Computed values

Nb3Se2 [I4/mmm], sheet, 2 layers by HSE06+D3(BJ) (remark: doubtful) -> electron work function 3.98 eV
rhombohedral zinc indium fluoride (ZnInF6) [R-3], (11-20) surface plane, 7.9 Å thick film by HSE06 -> electron work function 10.86 eV
Hf2NiSi2 [C2/m], (010) surface, 5.8 Å film by PBEsol -> electron work function 4.32 eV
(001) anticotunnite Mg2Si surface, 8.0 Å thick film by HSE06 -> electron work function 3.45 eV
ordered Ge0.4Si0.6C, 2D sheet by LDA (remark: doubtful) -> electron work function 4.69 eV
intermetallic SrCa4Mg, film with its surfaces parallel to the (110) planes, ca. 8 Å thick, in the ordered crystal's own setting by HSE06 -> electron work function 2.82 eV
zirconium tantalum sulfide (Zr2TaS6), neutral point defect V_Zr in a sheet, 27-atom simulation cell by HSE06 (remark: doubtful) -> electron work function 7.00 eV
Ge4C [C2/m], (110) surface, 10.8 Å film by BEEF-vdW (remark: doubtful) -> electron work function 4.49 eV
CoCrAs2 [Pmn21], (100) surface, 3.5 Å film by PBEsol -> electron work function 4.99 eV
tetragonal strontium gold copper silicide (SrAuCuSi2) [I-4m2], (100) surface plane, 6.4 Å thick film by r²SCAN -> electron work function 3.83 eV
(101) tetragonal intermetallic NbW5Mo4 surface [P4/mmm], 12.4 Å thick film by r²SCAN -> electron work function 3.91 eV
U3Si [I4/mcm], (101) surface, 9.7 Å film by PBEsol -> electron work function 3.61 eV
(100) tetragonal ordered In0.4Ga0.4Al0.2Sb surface [I-4m2], 6.7 Å thick film by PBEsol (remark: doubtful) -> electron work function 4.61 eV
TaWS2Se2, point defect Br_Se (next to 1 Ta and 2 W) in a sheet, 1 of 12 replaced by HSE06 (remark: doubtful) -> electron work function 5.90 eV
(110) tetragonal intermetallic Sc2IrPt surface [P4/mmm], 6.8 Å thick film by HISS -> electron work function 4.03 eV
monoclinic calcium silver gallium nitride (Ca2AgGaN) [P2_1/m], (001) surface plane, 14.7 Å thick film by vdW-DF-C09 -> electron work function 1.38 eV